First-principles data

compound & system & functional & remark & result \\
\hline
OH-terminated amorphous Ta2O5 (4.7 OH nm⁻²) & reaction Mo(CO)6 → Mo(CO)5* + CO, surface cell area 1.27 nm², p = 10 Pa & transition-state theory on ωB97M-V//r2SCAN+rVV10 & r2SCAN+rVV10 missed its lab check on sticking probabilities; one patch of a glass that a learned potential made; the slab has a lower form & log10 of the net rate per site in s⁻¹, ignoring competing reactions (150 °C) -5.8; log10 of the net rate per site in s⁻¹, ignoring competing reactions (250 °C) -4.8; log10 of the net rate per site in s⁻¹, ignoring competing reactions (350 °C) -4.1; log10 of the net rate per site in s⁻¹, ignoring competing reactions (450 °C) -3.5 \\
wurtzite Al0.75Sc0.25N with Zr on 6.25% of the cation sites and compensating vacancies on 2.08% of the cation sites & (0001) film at -3% biaxial strain, one quasi-random Al32Sc12Zr3N48 cell, single domain & DFT (PBEsol) & not checked against measurements & piezoelectric constant e33 1.97 C/m²; piezoelectric constant e31 -0.77 C/m²; piezoelectric constant e15 -0.46 C/m²; piezoelectric constant e31,f of a clamped film -1.83 C/m² \\
the gas-phase dissociative ionization e⁻ + Hf(CH2Ph)Cl3 → Hf(CH2Ph)Cl2 + Cl⁺ + 2 e⁻ & - & B2GP-PLYP-D3(BJ)//ωB97X-D3(BJ) & not checked against measurements & thermochemical threshold energy at 0 K 18.04 eV \\
free-standing ZrO2 slab (parent phase: tetragonal P42/nmc, orientation: (100), cation layers: 8) & indexed with a = 3.6 Å, b = 3.6 Å, c = 5.2 Å, coverage of 1 NH3 per 37 Å² on each surface & r2SCAN+rVV10 & not checked against measurements; it may have no barrier to the lower form; sensitive to the arrangement of H; only metastable & change from the bulk in the spacing between cation layers 7 and 8 (counted from the face with the higher vacuum level) -18.9 % \\
amorphous InGaZnO4 of low density (5.24 g/cm³) & In atom (bonded to 5 O and 1 H; to 6 O without the defect; 2.29 Å from the defect) at an O vacancy holding two H (charge +2; as one H on metal and a hydroxyl; the missing O was bonded to 2 In and 1 Ga; nearest metals Ga at 1.8 Å, In at 2.3 Å, In at 2.4 Å, Ga at 3.2 Å and In at 3.4 Å) & r2SCAN meta-GGA & not checked against measurements; a learned potential made the glass; without the cell's charged background, about 0.2 eV higher per unit of positive charge; with the core hole its sign may differ & initial-state In 1s binding-energy shift (relative to its element's mean in the defect-free film) 0.50 eV; initial-state In 1s binding-energy shift (relative to the same atom without the defect) 0.73 eV \\
baddeleyite-type hafnium(IV) oxide & complex formed by O-site C and an O monovacancy (CO–VO), charge +1, spin 1/2, on the O site with 4 Hf at a mean 2.20 Å and the O site with 3 Hf at a mean 2.08 Å, about C1 symmetry, nucleus: O with 4 Hf at 2.13 to 2.31 Å, 2.65 Å from the atom with the most spin & r2SCAN on HSE06 geometries & this charge is never the stable one; in a test radical the isotropic part was over 25% off the all-electron value & isotropic ¹⁷O hyperfine coupling a -34.4 MHz; axial ¹⁷O hyperfine coupling b (A∥ = a + 2b) -11.4 MHz \\
a 4-atom Sn cluster on Si(111), with one H on each top Si atom & unreacted with the surface & DFT (PBEsol) & the same calculation in r2SCAN+rVV10 missed its lab check; rests on an intact structure that is metastable against reacting with the surface; the flat form isn't level & energy of the heaped or upright form less the flat-lying form 0.15 eV \\
CH3C(CH3)OH(ads) → CH3C(CH3)O(ads) + H(ads) on the Ru(0001) surface & - & optB88-vdW//rev-vdW-DF2 & the same calculation in rev-vdW-DF2 missed its lab check & activation barrier from the adsorbed reactant 0.78 eV \\